PBEsol gives CaInZn2 (space group P4/mmm) (lattice fixed to that of CaAu2In) a lowest zone-center optical phonon frequency (negative if imaginary) of 34.88 cm-1. optB86b-vdW gives AuCl2Cs4H (space group P2/m) (uniaxial [010] strain of +1.5%) a computed direct gap E_g,dir of 2.370 eV. HSE06+BSE predicts that monoclinic ZrO2 (space group P21/c) has a binding energy of the lowest Q = 0 exciton of 0.455 eV, an energy of the lowest optically active exciton of 4.766 eV and an index of refraction at 589 nm (excitons included) of 2.284. As measured, it has a refractive index of 2.19 (baddeleyite, at 589 nm). r²SCAN-L predicts that B2CRh2Y (space group I4/mmm) has a ΔE_f of -0.63 eV/atom. optB88-vdW gives CdMgSSe2Zn (space group C2) a directionally averaged hole effective mass (harmonic mean) of 0.349 mₑ. rVV10 gives Se2Ti (space group P63mc) ((0001)-plane biaxial strain: +1.6%) a lowest zone-center optical phonon frequency (negative if imaginary) of 20.54 cm-1. HSE12 gives Cu3PbSn2 (space group R32) a computed band gap E_g of 0.00 eV. MACE-MPA-0 (machine-learned potential) gives AuNiTi2 (space group P4mm) ((100)-plane biaxial strain: -2.4%) a lowest zone-center optical phonon frequency (negative if imaginary) of 114.5 cm-1. LDA predicts that BiC2O3 (space group C2/m) has a computed band gap E_g of 2.15 eV. HISS gives CdPb2Se4Sn (space group P2/m) a computed band gap E_g of 0.00 eV. PBEsol predicts that Br4I2K2LiSc (space group I4/m) ((110)-plane biaxial strain: +0.75%) has a computed band gap E_g of 2.84 eV. r2SCAN predicts that BaP2V2 (space group I4/mmm) has a ρλ product along [001] of 35.34 10⁻¹⁶ Ω m².